First-principles data

* K3NaMg4Sb4 (I4mm): LAK (remark: doubtful: it includes the strain energy of another functional's geometry) mixing energy relative to NaMgSb and KMgSb in the P4/nmm structure 9.258 meV/atom